Calculated properties

Ca5Mn2Sn2Te3 [I4/mmm] / r2SCAN / formation enthalpy: -1.22 eV/atom
NbBr3F2 [I-4] / r2SCAN+rVV10 / formation enthalpy: -1.92 eV/atom
Mn4CoCuGa2 [Pmn21] / r2SCAN / formation enthalpy: -0.17 eV/atom
KLuPo2 [P63/mmc] / r2SCAN+rVV10 / formation enthalpy: -1.27 eV/atom
K2Si5S11 [P1] / r2SCAN / formation enthalpy: -0.92 eV/atom
Y2BiGaO6 [Cmc21] / r2SCAN / formation enthalpy: -2.77 eV/atom
La2Ta4O13 [I4/mmm] / r2SCAN / formation enthalpy: -3.28 eV/atom
HoVO4 [I41/amd] / r2SCAN / formation enthalpy: -3.32 eV/atom
Ta5Ir2B12 [Immm], no spin / PBE / formation enthalpy: -0.55 eV/atom
AlRuO4 [P21/c] / r2SCAN / formation enthalpy: -1.98 eV/atom
lunar caustic (AgNO3) [R-3c] / HSE06 / formation enthalpy: -0.26 eV/atom; vs measured: AgNO3 (Pbca): formation enthalpy -124.4 kJ/mol (298 K)
Zr3Rh3Sn2Bi [Imm2] / r2SCAN / formation enthalpy: -0.81 eV/atom